First-principles data

amorphous InGaZnO_x (In/Ga/Zn molar ratio 10/1/1), O atom (of a hydroxyl; neighbours In at 2.08 Å (which has 5 O), In at 2.13 Å (6 O); H at 0.970 Å; 0.97 Å from the defect) at interstitial H (charge +1; as a hydroxyl; nearest metals In at 2.5 Å, In at 2.7 Å, Ga at 2.7 Å, In at 2.8 Å and In at 2.9 Å), 1 eV broadening, energy scale calibrated to ZnO's measured peak / r2SCAN with a full core hole (remark: not checked against measurements; a learned potential made the glass; includes a lasting rearrangement of the glass) / σ_peak (O K-edge absorption, 1st of 3 peaks): 1.05 Mb / O K-edge absorption cross section at the 2nd of 3 peaks: 0.95 Mb / O K-edge absorption cross section at the 3rd of 3 peaks: 0.54 Mb
InGaZnO₄ (amorphous, quench rate = 270 K/ps), O atom (neighbours Zn at 1.88 Å (which has 4 O), Zn at 1.92 Å (4 O), Zn at 1.98 Å (4 O), Zn at 2.14 Å (5 O); 3.51 Å from the defect) at an O vacancy (charge 0; the missing O was bonded to 1 In, 1 Ga and 2 Zn; nearest metals Zn at 1.7 Å, Zn at 1.7 Å, Ga at 1.7 Å, In at 2.4 Å and In at 3.4 Å), 1 eV broadening, energy scale calibrated to ZnO's measured peak / r2SCAN with half a core hole (remark: not checked against measurements; a learned potential made the glass; includes a lasting rearrangement of the glass) / σ_peak (O K-edge absorption, 1st of 4 peaks): 1.18 Mb / O K-edge absorption cross section at the 2nd of 4 peaks: 0.98 Mb / O K-edge absorption cross section at the 3rd of 4 peaks: 0.72 Mb / O K-edge XAS peak cross-section (peak 4 of 4): 0.57 Mb
amorphous In-Ga-Zn oxide (In:Ga:Zn = 1:3:6), O atom (neighbours Ga at 1.90 Å (which has 4 O), Zn at 1.99 Å (4 O), Zn at 2.02 Å (4 O), Zn at 2.10 Å (5 O)), defect-free, quenched sample 4, 1 eV broadening, energy scale calibrated to ZnO's measured peak / LAK with a full core hole on r2SCAN geometries (remark: not checked against measurements; a learned potential made the glass) / σ_peak (O K-edge absorption, 1st of 3 peaks): 1.02 Mb / O K-edge absorption cross section at the 2nd of 3 peaks: 0.91 Mb / O K-edge absorption cross section at the 3rd of 3 peaks: 0.45 Mb
amorphous InGaZnO_x (In/Ga/Zn molar ratio 1/3/2), O atom (neighbours Ga at 1.85 Å (which has 4 O), Ga at 1.93 Å (4 O), Ga at 2.05 Å (5 O)), defect-free, quenched sample 2, 1 eV broadening, energy scale calibrated to ZnO's measured peak / r2SCAN with a full core hole (remark: not checked against measurements; a learned potential made the glass) / σ_peak (O K-edge absorption, 1st of 3 peaks): 1.40 Mb / O K-edge absorption cross section at the 2nd of 3 peaks: 1.04 Mb / O K-edge absorption cross section at the 3rd of 3 peaks: 0.43 Mb